Calculated properties

HSE06 on r2SCAN geometries predicts that hexagonal SiC (4H, P6₃mc) containing 7.6×10²⁰ B atoms/cm³ in place of 1.56% of the C atoms (neutral dopant in a periodic supercell, quasi-cubic site with 4 Si neighbors, undoped r2SCAN lattice parameters, 3m site symmetry, without SOC) (remark: not checked against measurements; another form is close in energy, and other methods may prefer it; its carriers are neither clearly free nor bound) has a shift due to doping of the lowest-lying minority-spin state of the split conduction band minimum (CBM) of 0.019 eV, a spectral weight of the lowest minority-spin CBM-derived level of 65 %, a dopant-induced shift ΔE of the second-lowest sublevel of the minority-spin conduction-band edge of 0.092 eV and a 2nd-lowest Ec sublevel spectral weight (minority spin) of 30 %.
TASK on r2SCAN+rVV10 geometries predicts that 2H-WS₂ (P63/mmc) with 6.25% of the S atoms replaced by Br (2.3×10²¹ cm⁻³) (periodically doped bulk layered solid, neutral dopants, cell held at the pristine r2SCAN+rVV10 size and shape, no spin-orbit interaction) (remark: not checked against measurements; its carriers are neither clearly free nor bound; the conduction band edge is ill-defined) has a ΔEC on doping, lowest sublevel of the split edge of -0.499 eV, a Bloch spectral weight of the lowest-lying level of the split CB edge of 23 %, an energy shift on doping of the second-lowest component of the split conduction band minimum of -0.224 eV, an unfolding weight of the second CBM sublevel in order of increasing energy of 28 %, a ΔE on doping (3rd-lowest sublevel of the split CB edge) of -0.087 eV and a spectral weight of the third-lowest level into which the conduction band edge splits of 30 %.